Computed values

r2SCAN meta-GGA gives BaFe2HfO6 (barium iron hafnium oxide) in P4/mmm a magnetic moment of 0.6 μB per atom.